First-principles data

DD-PBE0 on HSE06 geometries gives a silicon-on-nitrogen antisite paired with the hydrogen interstitial (Si_N–Hᵢ) in β-Si₃N₄ (charge -1, spin 1/2, on the N site with 3 Si at a mean 1.74 Å, about C1 symmetry, nucleus: Si with 3 N at 1.77 to 1.78 Å and 1 Si at 2.22 Å, 2.22 Å from the atom with the most spin) (remark: this charge is never the stable one) a net spin on the atom (in its Voronoi cell) of 0.205 electrons.